Calculated properties

compound & space group & case & functional & remark & result \\
\hline
gaseous Ir(acac)(CO) & - & name: (acetylacetonato)(carbonyl)iridium & binary-encounter-Bethe (BEB) theory on G0W0 levels//ωB97X-D3(BJ) & not checked against measurements & ⟨σ$_{ion}$ v⟩ for Maxwellian electrons at kT_e = 2 eV 1.5e-15 m³/s; ⟨σ$_{ion}$ v⟩ for Maxwellian electrons at kT_e = 3 eV 8.5e-15 m³/s; ⟨σ$_{ion}$ v⟩ for Maxwellian electrons at kT_e = 5 eV 4.3e-14 m³/s; ⟨σ$_{ion}$ v⟩ for Maxwellian electrons at kT_e = 10 eV 2e-13 m³/s \\
a 2-atom Zn cluster on Ag(111) & - & lowest heaped or upright form & r²SCAN+rVV10 & - & minimum Zn–Zn distance within the cluster 2.54 angstrom; nearest-neighbour distance to surface Ag 2.59 angstrom; net Bader charge of the cluster 0.29 e; cluster-projected net spin moment, Hirshfeld scheme 0.0 μ_B; energy to detach the cluster from the support with its shape held frozen (positive if bound) 1.60 eV \\
w-AlN & - & As substitutional on N, spin magnetic moments of 1 and 0 μB in charge states +1 and 0, respectively & DD-r²SCAN & such barriers missed their lab check, and real ones can be far lower & Marcus barrier for hole capture in charge state 0 0.22 eV \\
reaction TiF4* → TiF3* + F* on Al-terminated γ-TiAl(110) precovered with 8.8 CH3 per nm² & - & surface cell area 1.37 nm² & RPBE//rev-vdW-DF2 & the layer has a lower arrangement that the search missed; the barrier may be too high, as the path starts above the reactants' lowest state; the surface itself rearranges; the layer rearranges into a higher form than its reference, and a lower one may exist; the search may have missed a lower arrangement of the layer; may include a further rebuilding of the surface; the layer is metastable & difference in gas-referenced transition-state energy between the covered and clean surfaces (covered − clean) 2.31 eV \\
bare TiN(100) & - & surface Ti atom (bonded to H and 5 N; 0.1 Å below the adsorbate-free surface's top heavy atom; one of 2 alike) beside intact adsorbed SiH3(NMe2), coverage 0.86 per nm² & r²SCAN ΔSCF on r²SCAN+rVV10 geometries & its lab check passed, but had no case like this; its calibration, in a metal, may not carry over & Ti 2p3/2 core-level binding energy relative to E$_{F}$ (calibrated against one experimental peak) 454.80 eV \\
isolated F atom on unsupported graphene containing an SW(55-77) defect & - & - & HSE06-D3(BJ) on r²SCAN+rVV10 geometries & barely checked against measurements & binding energy at the most stable site (relative to the free atom, positive if bound) 2.27 eV; energy relative to ½ F$_{2}$, at its deepest site -1.52 eV; deepest-site energy with respect to the adsorbed atom on the undefected layer -1.03 eV \\
α-GeSe & - & Sc substitutional on Ge & r²SCAN+rVV10 with HSE06 band edges & less sure for a partly filled d or f shell; this method missed its lab check & (+/−) transition level above the valence band 1.23 eV; (+/−) transition level below the conduction band 0.13 eV \\
4H-SiC & P6$_{3}$mc & pair made of a B substitutional on Si and a Ge substitutional on Si, 4H polytype, charge 0, spin 1/2, on the hexagonal site of Si and the hexagonal site of Si, about C1 symmetry, nucleus: C with 3 Si at 1.86 Å, with the most spin & HSE06 & - & smallest-magnitude principal value of the ¹³C hyperfine tensor 29.2 MHz; intermediate-magnitude principal value of the ¹³C hyperfine tensor 29.2 MHz; principal ¹³C hyperfine coupling constant of largest magnitude 187 MHz; core-polarization contribution to the ¹³C isotropic hyperfine coupling constant -60.1 MHz \\
monoclinic HfO$_{2}$ & - & pair made of a S substitutional on O and a F interstitial, charge 0, spin 1/2, on the O site with 3 Hf at a mean 2.08 Å, about C1 symmetry, nucleus: Hf with 7 O at 2.04 to 2.24 Å, 4.08 Å from the atom with the most spin & PBEsol on HSE06 geometries & this charge is never the stable one; the isotropic part lacks core polarization & ¹⁷⁷Hf isotropic hyperfine parameter a$_{iso}$ 12.9 MHz; axial part (A∥ − A$_{iso}$)/2 of the ¹⁷⁷Hf hyperfine tensor 2.22 MHz \\
monoclinic ordered Ga$_{0.125}$Al$_{0.875}$N & Cm & vanadium substitutional on Al, atomically ordered alloy, substitution at the 4b Wyckoff site, 4 neighbouring N atoms, average site–N distance 1.89 Å & HSE06 & - & shortest V–N bond length, q = +2 1.80 angstrom; displacement of V from the lattice site in charge state +2 0.01 angstrom; shortest V–N bond length, q = +1 1.87 angstrom; displacement of V from the lattice site in charge state +1 0.04 angstrom; shortest V–N bond length, q = 0 1.95 angstrom; displacement of V from the lattice site in charge state 0 0.05 angstrom \\
amorphous InGaO_x (In/Ga = 2/1) & - & O atom (of a hydroxyl; neighbours In at 2.13 Å (which has 5 O), In at 2.14 Å (6 O); H at 0.977 Å; 0.98 Å from the defect) at interstitial H (charge +1; as a hydroxyl; nearest metals In at 2.6 Å, In at 2.8 Å, In at 2.8 Å, Ga at 3.3 Å and In at 3.6 Å) & LAK ΔSCF on r²SCAN geometries & a learned potential made the glass; without the cell's charged background, about 0.2 eV higher per unit of positive charge & ΔBE(O 1s) relative to the O mean in the defect-free film 1.28 eV \\
a Ga vacancy near the interface of SiO2 on the polar faces of Al0.25Ga0.75N & - & 5.8 Å into the Al0.25Ga0.75N from interface 1, the metal face, (0001), of Al0.25Ga0.75N against SiO2, at a site bonded to 4 N, Fermi level at the VBM of Al0.25Ga0.75N, against α-Ga & r2SCAN & one site in one model; not converged with the cell's size; an unsure charge correction; not checked against measurements & E$_{f}$ (q = -2) 9.12 eV; E$_{f}$ (q = -3) 10.76 eV \\
amorphous Ga2O3 & - & Ga atom (bonded to 5 O at 1.88 to 1.97 Å), defect-free, quenched sample 7 & HSE06 on r²SCAN geometries & such values missed their lab check; a learned potential made the glass & nuclear quadrupole coupling constant C_Q of ⁷¹Ga 13.8 MHz \\
aqueous cleavage of the Si-O bond of Si(OH)3-OPO(OH)2 (a cluster model of phosphosilicate glass) by HO2⁻ (keeping its O-O bond) & - & with 3 extra explicit water molecules and 1 M etchant, via an associative route & ωB97M-V/SMD//B3LYP-D4 & this method missed its lab check; the change with temperature is unreliable & effective activation Gibbs energy at 80 °C (maximum rise above the lowest preceding minimum, reactants included) 65.9 kJ mol⁻¹; log10 of the Eyring rate constant per bond (s⁻¹) at 80 °C and 1 M etchant 3.1 \\
Pb-doped BaTiO$_{3}$ perovskite (2 Pb replacing Ba per 8 f.u.) & - & one SQS supercell relaxed to zero stress, Cm symmetry & r²SCAN+rVV10 & not checked against measurements & O character of the VBM 0.87; Pb character of the VBM 0.11; Ti-projected weight of the conduction band edge 0.94; O-projected weight of the conduction band edge 0.05 \\
Ni growth on Ni(111) by thermal ALD, half-cycle A: NiCl$_{2}$, half-cycle B: N$_{2}$H$_{4}$ & - & doses: 10 Pa for 2 s then 100 Pa for 10 s, with 5 s purges & a mean-field microkinetic model on optB88-vdW//rev-vdW-DF2 (worse than guessing on published processes) & this model missed its lab check; growth may be false or begin too cold, as the functionals may put it too far downhill; saturation is unsure, as dense layers rebuild the surface; self-limited growth, with solid Ni3N (which is unstable to its elements at 300 °C, and so stands for an impure film) favoured & net Ni growth per cycle at 300 °C 1.5 atoms/nm² \\
polar orthorhombic (Pca21) ZrO2 with Tb on 6.25% of the cation sites and compensating vacancies on 1.56% of the O sites & - & stress-free, one quasi-random Zr30Tb2O63 cell, uniform polarization reversal through the tetragonal structure & r²SCAN+rVV10 & - & average anion displacement relative to the cations 0.524 angstrom; effective charge per anion over the polarisation reversal path -1.99 e \\
monoclinic ZrO2 & P21/c & C on O's site next to Si on Zr's site, charge +1, spin 1/2, on the O site with 4 Zr at a mean 2.21 Å, about C1 symmetry, nucleus: O with 3 Zr at 2.07 to 2.14 Å, 2.74 Å from the atom with the most spin & r²SCAN on HSE06 geometries & this charge is never the stable one; in a test radical the isotropic part was over 25% off the all-electron value & ¹⁷O Fermi contact term -14.7 MHz; ¹⁷O anisotropic hfi parameter (A∥ − a)/2 -3.55 MHz \\
amorphous multicomponent oxide with In, Ga and Zn cations in a mole ratio of 2:1:3 & - & Zn atom (bonded to 4 O at 1.92 to 2.05 Å), defect-free, melt-quenched sample 6 & HSE06 on r²SCAN geometries & such values missed their lab check; a learned potential made the glass & nuclear quadrupole coupling constant C_Q of ⁶⁷Zn 15.4 MHz \\
p(2×2) asymmetric-dimer reconstruction of clean Ge(100) & - & surface Ge atom (bonded to 3 Ge, and to N of the adsorbate; 0.4 Å below the adsorbate-free surface's top heavy atom) beside the adsorbed product of the step Ta(NMe2)5 → Ta(NMe2)4* + NMe2*, adsorbed at an areal density of 0.78/nm² & r²SCAN+rVV10 & the product may have lower forms & shortest Ge-Ge bond distance 2.49 angstrom; max. Ge-Ge bond distance 2.54 angstrom; Ge–N bond length to the adsorbate 1.90 angstrom \\
RuSi & Pm-3m & in uniaxial strain normal to (100), lateral lattice held & r2SCAN & run without spin, though a magnetic state lies lower at the highest stress; past the first instability in r2SCAN & energy relative to the unstrained structure at 30% tensile strain 824.5 meV atom⁻¹; energy relative to the unstrained structure at 33% tensile strain 933.2 meV atom⁻¹; energy relative to the unstrained structure at 36% tensile strain 1043.7 meV atom⁻¹; energy relative to the unstrained structure at 39% tensile strain 1155.5 meV atom⁻¹; energy relative to the unstrained structure at 42% tensile strain 1267.8 meV atom⁻¹; energy relative to the unstrained structure at 45% tensile strain 1380.0 meV atom⁻¹ \\
hexagonal Al1 C1 V2 & P6$_{3}$/mmc & Sn diffusion by exchange with a vacancy, substitutional on the Al site, paired with V_Al & PBEsol on r²SCAN geometries & not checked against measurements & solute–vacancy binding energy (positive = attractive) 0.34 eV \\
fluorinated rutile SnO$_{2}$(110) (9.3 F/nm²) & - & ligand transfer F* + HCl → Cl* + HF, which hands Cl to a top Sn atom (originally bonded to 5 O and 1 F), 1.29 nm² surface cell & HSE06-D3(BJ)//r²SCAN+rVV10 & not checked against measurements; sensitive to the slab's thickness & energy of adsorption before the reaction step (negative if bound) -0.32 eV; energy of reaction between the separated reactants and the separated products -0.38 eV; ΔE from separated reactants to adsorbed products, prior to desorption -0.70 eV; E$_{des}$ of the gaseous product 0.31 eV \\
cubic Rh & Fm-3m & (111) cleavage through a layer of substitutional Fe on Rh sites, Fe coverage 4.0 atoms nm⁻² or 1 per 4 primitive 1×1 cells, no net cell charge, cleavage through a 2.19 Å interlayer gap & r2SCAN & r2SCAN probably overstates the clean faces' magnetism & maximum atomic moment m$_{max}$ in the large-separation limit of rigid cleavage 3.45 μ_B \\